Computed values

Calculations on interstitial H near the interface of amorphous La2O3 on amorphous SiO2 (3.1 Å into the amorphous La2O3 from interface 1, bonded to 1 La + 1 O at charge +1, bonded to 3 La at charge -1) with HISS (remark: one site in one model; shallow levels aren't counted) yield a stable charge with the Fermi level at the VBM of amorphous La2O3 of 1 e and a stable charge with the Fermi level at the CBM of amorphous La2O3 of -1 e.